compound & space group & system & theory & remark & result & measured \\
\hline
intermetallic Ni$_{2}$In$_{3}$ & P$\bar{3}$m1, No. 164 & $\mathrm{Cu_{Ni}}$, 1-in-12 replacement & SG4 & - & N(E) within ~0.4 eV of E$_{F}$ 0.334 states/eV per atom & - \\
NbMo$_{3}$S$_{4}$Se$_{4}$ & P$\bar{6}$m2, No. 187 & $\mathrm{I_{Se}}$ (next to 3 Nb), 1-in-16 replacement & r2SCAN+rVV10 & - & N(E) within ~0.4 eV of E$_{F}$ 0.176 states/eV per atom & - \\
TbAu2Si2 & I4/mmm & - & PBEsol & - & N(E) within ~0.4 eV of E$_{F}$ 1.383 states/eV per atom; degree of spin polarisation around E$_{F}$ -81.16 %; maximum atom-resolved spin moment 5.797 μ_B & ordered moment 8.7 μB (for Tb) \\
CoRuNi$_{2}$Si$_{2}$ (cobalt ruthenium nickel silicide) & Pmn2$_{1}$, No. 31 & - & vdW-DF-C09 & - & N(E) within ~0.4 eV of E$_{F}$ 0.811 states/eV per atom; maximum atom-resolved spin moment 0.008 μ_B & - \\
WAs$_{2}$ (tungsten arsenide) & C2/m, No. 12 & $\mathrm{Ta_{W}}$, 8.33% Ta-doped & r²SCAN & - & N(E) within ~0.4 eV of E$_{F}$ 0.390 states/eV per atom & - \\
SrPdGe$_{3}$ (strontium palladium germanide) & I4mm, No. 107 & $\mathrm{Cu_{Pd}}$, 1-in-5 replacement & r2SCAN+SOC & - & N(E) within ~0.4 eV of E$_{F}$ 0.305 states/eV per atom & - \\
Sc$_{2}$ZrNiCu$_{2}$Al$_{3}$ & Amm2, No. 38 & - & LDA & - & N(E) within ~0.4 eV of E$_{F}$ 0.692 states/eV per atom & - \\
HfNbZn2 & P4/mmm & - & optB88-vdW & - & N(E) within ~0.4 eV of E$_{F}$ 0.659 states/eV per atom & - \\
MnN & I4/mmm & O substituting for N, 1 in 16 & PBEsol & - & N(E) within ~0.4 eV of E$_{F}$ 0.564 states/eV per atom; degree of spin polarisation around E$_{F}$ 1.96 %; total magnetic moment per cell 0.378 μ_B; maximum atom-resolved spin moment 2.830 μ_B & - \\
AlInGaTe$_{3}$ (aluminum indium gallium telluride) & C2/m, No. 12 & - & r²SCAN & - & N(E) within ~0.4 eV of E$_{F}$ 0.355 states/eV per atom & - \\
Sc$_{3}$Ag$_{3}$InSe$_{8}$ (scandium silver indium selenide) & R$\bar{3}$m, No. 166 & $\mathrm{Sc_{i}}^{0}$, supercell size: 30 atoms & r2SCAN+D3(BJ)-ATM & - & N(E) within ~0.4 eV of E$_{F}$ 0.157 states/eV per atom & - \\
intermetallic Mg$_{14}$GaSn & P$\bar{6}$m2, No. 187 & $\mathrm{Vac_{Mg}}^{0}$ (next to 1 Ga, 10 Mg and 1 Sn), supercell size: 32 atoms & r2SCAN+rVV10 & - & N(E) within ~0.4 eV of E$_{F}$ 0.395 states/eV per atom & - \\
Ba$_{2}$CuO$_{3}$ (barium copper oxide) & Immm, No. 71 & $\mathrm{S_{O}}$ (next to 2 Cu), 1-in-15 replacement & HSE06 & - & N(E) within ~0.4 eV of E$_{F}$ 0.105 states/eV per atom & - \\
intermetallic Pt$_{4}$Ni$_{3}$Ga & C2/m, No. 12 & $\mathrm{Vac_{Ga}}^{0}$, supercell size: 32 atoms & PBEsol & - & N(E) within ~0.4 eV of E$_{F}$ 1.267 states/eV per atom; degree of spin polarisation around E$_{F}$ -31.27 %; total magnetic moment per cell 10.78 μ_B; maximum atom-resolved spin moment 0.720 μ_B & - \\
Sc$_{3}$MnAl$_{3}$Si$_{2}$ (scandium manganese aluminum silicide) & P31m, No. 157 & $\mathrm{Vac_{Sc}}^{0}$, supercell size: 27 atoms & HISS & not the ground state & N(E) within ~0.4 eV of E$_{F}$ 0.317 states/eV per atom; degree of spin polarisation around E$_{F}$ -10.50 %; maximum atom-resolved spin moment 3.902 μ_B & - \\
Ta5CN4 & P-6m2 & W substituting for Ta (site 3 of 3), 20% W & r2SCAN+SOC & - & N(E) within ~0.4 eV of E$_{F}$ 0.230 states/eV per atom & - \\
intermetallic MgY$_{2}$Ag & Fm$\bar{3}$m, No. 225 & $\mathrm{Vac_{Ag}}^{0}$, supercell size: 32 atoms & PBEsol & - & N(E) within ~0.4 eV of E$_{F}$ 1.101 states/eV per atom & - \\
Hf2CoAl8 & Cmmm & - & r²SCAN & - & N(E) within ~0.4 eV of E$_{F}$ 0.342 states/eV per atom & - \\
Sr3NbFe2O9 & P-3m1 & neutral Fe vacancy, 45-atom cell & r2SCAN+rVV10 & - & N(E) within ~0.4 eV of E$_{F}$ 0.037 states/eV per atom; degree of spin polarisation around E$_{F}$ 43.22 %; total magnetic moment per cell 19 μ_B; maximum atom-resolved spin moment 3.773 μ_B & - \\
ZrTa$_{2}$AlC$_{4}$ (zirconium tantalum aluminum carbide) & P1, No. 1 & - & N12 & - & N(E) within ~0.4 eV of E$_{F}$ 0.192 states/eV per atom & - \\
Sr$_{2}$RuGaN (strontium ruthenium gallium nitride) & P4/mmm, No. 123 & $\mathrm{Vac_{Sr}}^{0}$, supercell size: 30 atoms & r2SCAN+SOC & - & N(E) within ~0.4 eV of E$_{F}$ 0.468 states/eV per atom & - \\
La$_{3}$CuAl$_{3}$Si$_{2}$ (lanthanum copper aluminum silicide) & P31m, No. 157 & $\mathrm{Ga_{Si}}$, 1-in-6 replacement & SOGGA & - & N(E) within ~0.4 eV of E$_{F}$ 0.501 states/eV per atom & - \\
LaYSbBi & R3m, No. 160 & - & WC & - & N(E) within ~0.4 eV of E$_{F}$ 0.196 states/eV per atom & - \\
NiCuAl2 & Fm-3m & Zn substituting for Cu, 1 in 8 & HISS & - & N(E) within ~0.4 eV of E$_{F}$ 0.165 states/eV per atom & - \\
intermetallic BaZnIn$_{3}$ & I4mm, No. 107 & - & r2SCAN+SOC & - & N(E) within ~0.4 eV of E$_{F}$ 0.340 states/eV per atom & - \\
intermetallic Cu$_{6}$Ru$_{6}$NbIr$_{3}$ & P3m1, No. 156 & - & OFR2 & - & N(E) within ~0.4 eV of E$_{F}$ 0.805 states/eV per atom & - \\
In4Sn5 & I4/mmm & neutral Sn vacancy (next to 6 In and 6 Sn), 27-atom cell & HISS & - & N(E) within ~0.4 eV of E$_{F}$ 0.420 states/eV per atom & - \\
Nb2Sn2Te5SSe2 & Cm & - & rev-vdW-DF2 & - & N(E) within ~0.4 eV of E$_{F}$ 0.409 states/eV per atom & - \\
NbW$_{3}$MoC$_{5}$ (niobium tungsten molybdenum carbide) & P3m1, No. 156 & $\mathrm{Vac_{Mo}}^{0}$, supercell size: 40 atoms & r²SCAN & - & N(E) within ~0.4 eV of E$_{F}$ 0.287 states/eV per atom & - \\
Hf3InN2 & P63/mmc & Ga substituting for In, 1 in 6 & PBEsol & - & N(E) within ~0.4 eV of E$_{F}$ 0.439 states/eV per atom & - \\
MgIr3 & I4/mmm & - & rMS-RPBEl & - & N(E) within ~0.4 eV of E$_{F}$ 0.672 states/eV per atom & - \\
Au$_{5}$Ag$_{2}$In$_{6}$Sb$_{2}$ (gold silver indium antimonide) & P1, No. 1 & $\mathrm{Vac_{Sb}}^{0}$ (10-fold site), supercell size: 30 atoms & r²SCAN & - & N(E) within ~0.4 eV of E$_{F}$ 0.348 states/eV per atom & - \\